compound & space group & case & functional & remark & result & experimental value \\
\hline
Fe-Ni compound Fe2Ni & Immm & (010) plane strained biaxially by +2%, remaining dimensions unchanged & MEAM (force field) & doubtful: it relaxed to a cell whose proportions differ from the given one's by over 8% & strain energy 10.29 meV/atom; mean biaxial stress (tension positive) 6.693 GPa & - \\
C2H3AuClN & P2_1/m & external pressure of 0.5 GPa & r²SCAN+D3(BJ) & - & lattice parameter along the a axis 3.854 Å; cell length b 6.076 Å; unit cell dimension c 9.047 Å; density 4.291 g/cm³; average nearest-neighbor distance ⟨d_NN⟩ 1.358 Å; smallest first-neighbour distance of chlorine 2.282 Å & - \\
UGa & P-6m2 & - & GGA-PBEsol & - & formation energy from the elements -0.10 eV per atom & - \\
Hf2Ta2S5Se3 & P3m1 & external pressure of 1.5 GPa & r²SCAN-L & - & average DOS within approximately ±0.4 eV of the Fermi level 0.339 states/eV per atom & - \\
6H-ZnS & - & +1% isotropic strain within the (10-10) plane & HSE & - & unit cell dimension c 18.98 Å; density 4.011 g/cm³; average nearest-neighbor distance ⟨d_NN⟩ 2.351 Å; smallest first-neighbour distance of sulfur 2.351 Å; distance from S to its farthest first-shell neighbor 2.366 Å; ε_⊥ (normal to the (10-10) plane) -0.757 % & unstrained ZnS (6H, P63mc): a = 3.82, c = 18.71 Å, density = 4.099 g/cm³ \\
Zn-Ga-In compound Zn2GaIn & Pmma & - & MS-PBEl & - & average DOS within approximately ±0.2 eV of the Fermi level 0.330 states/eV per atom & - \\
LiNbO3-type ZnSnO3 & R3c & uniaxial strain ∥ [1-100]: +3.6% & r²SCAN & - & computed bandgap energy 1.81 eV & unstrained ZnSnO3 (R3c): band gap = 3.4 eV \\
Cd4SnSe2Te3 & R-3m & constrained to the Pb4SnSe2Te3 lattice & WC & - & computed bandgap energy 0.00 eV & - \\
SrHfSe3 & I4/mcm & - & r²SCAN & - & conduction-band effective mass 0.34 m_e & - \\
CH3N3O2S & P-1 & - & r²SCAN & - & computed bandgap energy 4.51 eV & - \\
Zn-Pt-Ag compound ZnPtAg3 & Cm & - & GGA-PBEsol & - & formation energy from the elements -0.07 eV per atom & - \\
Co4PtNi & P-6m2 & - & HSE & - & formation energy from the elements -0.21 eV per atom & - \\